Q: What does r²SCAN give for VCrPt$_{6}$ intermetallic (space group P4/mmm) (-1.5% equibiaxial strain in (001))?
A: The (001) out-of-plane strain is 1.529 %.

Task: estimate the r2SCAN+D3(BJ) result for nickel aluminum selenide (Ni$_{5}$AlSe$_{2}$) (space group I4/mmm) (+1.5% equibiaxial strain in (001)).
Answer: (001) out-of-plane strain -1.665 %